LAK ΔSCF on r2SCAN geometries predicts that a Zn atom (neighbours O at 1.99, 1.99 and 2.02 Å; H at 1.73 Å; nearest metal Ga at 3.08 Å; 1.73 Å from the defect) at interstitial H (charge -1; as H on metal; nearest metals Zn at 1.7 Å, Ga at 1.8 Å, Ga at 3.0 Å, Zn at 3.3 Å and Ga at 3.3 Å) in amorphous InGaZnO4 (cooled at 3 K/ps) (remark: not checked against measurements; a learned potential made the glass; usually not the lowest form at this charge; includes a lasting rearrangement of the glass; without the cell's charged background, about 0.2 eV higher per unit of positive charge) has a core-level Zn 2p binding-energy shift (relative to its element's mean in the defect-free film) of -0.26 eV.